Calculated properties

Crystal  Case  Functional  Remark  Result
rearranged form of bare β-Si3N4(0001)  one impact of a neutral 50 eV Ar atom, incident at 75° from the normal, on a line that passes 1.55 Å from N 0.5 Å below the top and 1.64 Å from Si 0.9 Å below the top, slab at 0 K  r2SCAN molecular dynamics  one trajectory, not a mean  Ar projectile depth at deepest penetration (from the topmost host atom, positive downward) -0.90 angstrom; distance of closest approach between the projectile and any N atom 1.87 angstrom; distance of closest approach between the projectile and any Si atom 1.95 angstrom; max. recoil KE of any Si slab atom 0.78 eV; max. recoil KE of any N slab atom 2.62 eV
bare (100) face of Ge with tilted dimers in p(2×2) periodicity  one impact of a neutral 25 eV Ar atom, normal incidence, aimed 0.1 Å from the topmost Ge atom, impact parameters 0.10 Å to top-layer Ge and 1.87 Å to Ge lying 1.6 Å below the top, slab temperature 0 K  r2SCAN molecular dynamics  the slab is thin for this impact; one trajectory, not a mean  Ar projectile depth at deepest penetration (from the topmost host atom, positive downward) -1.26 angstrom